Computed values

[r²SCAN] AcLaTl2SeS3 (Pm): formation enthalpy = -1.7 eV per atom
[WC] V6InSb (Pm-3) (remark: doubtful: it includes the strain energy of another functional's geometry): formation enthalpy = 0.0 eV per atom
[SevenNet-l3i5 (machine-learned potential)] rubidium lithium fluoride RbLi2F3 (Immm, orthorhombic): formation enthalpy = -2.9 eV per atom
[HSE06] ZrCu5 (F-43m) (remark: doubtful: it includes the strain energy of another functional's geometry): formation enthalpy = -0.1 eV per atom
[r²SCAN+SOC] TaAg2 intermetallic (Cmcm, orthorhombic): formation enthalpy = 0.4 eV per atom
[r²SCAN+D3(BJ)] indium gold oxide In3AuO6 (P-1, triclinic) (remark: doubtful: it includes the strain energy of another functional's geometry): formation enthalpy = -1.4 eV per atom
[r²SCAN] gold gallium aluminum antimonide AuGa4AlSb6 (P3m1, trigonal): formation enthalpy = -0.2 eV per atom
[r²SCAN+rVV10] HfSn2S4Se2 (P-3m1, trigonal): formation enthalpy = -1.0 eV per atom